Simulation summary

compound & space group & method & result \\
\hline
orthorhombic Sc$_6$FeAg$_2$ & No. 38 & r2SCAN & magnetization 0.088 T; spin polarization of the density of states at the Fermi level 2 % \\
C5H4CoNO3P & P2_1/c, #14 & r²SCAN+rVV10 & magnetization 0.11 T \\